Simulation summary

When carbon on the silicon site adjacent to carbon on the nitrogen site in beta-Si<sub>3</sub>N<sub>4</sub> (charge state 0, Cs symmetry) is calculated with r2SCAN meta-GGA, the ⟨d(C–N)⟩ over 3 N neighbours of the defect C closest to N is 1.549 angstrom, the bond length r(C–C) in the defect center is 1.550 angstrom and the total spin magnetic moment is 1 μB.